DFT results

amorphous InGaZnO4 (cooled at 270 K/ps), Zn atom (bonded to 4 O at 1.91 to 2.04 Å), defect-free, quenched sample 8; HSE06 on r2SCAN geometries (remark: such values missed their lab check; a learned potential made the glass); C_Q(⁶⁷Zn) -27.2 MHz
amorphous 2:2:1 indium-gallium-zinc oxide, Zn atom (bonded to 4 O; 2.92 Å from the defect) at interstitial H (charge -1; as a hydroxyl; nearest metals Zn at 2.5 Å, In at 2.6 Å, In at 2.6 Å, Zn at 2.9 Å and Ga at 3.0 Å); LAK on r2SCAN geometries (remark: such values missed their lab check; a learned potential made the glass; metals trap two of the electrons, and in HSE06 such forms are almost never as stable as charge +1; includes a lasting rearrangement of the glass); C_Q(⁶⁷Zn) 7.0 MHz